Compound; Symmetry; experiment; Theory; E_f [eV/atom]
cobalt oxide Co₃O₄; C2/m; Co3O4 (Fd-3m): formation enthalpy -910 kJ/mol, or -1.35 eV/atom (298 K); r2SCAN+U+rVV10; -1.06
RhPt₂As₄P₂; Pbca; -; r²SCAN; -0.57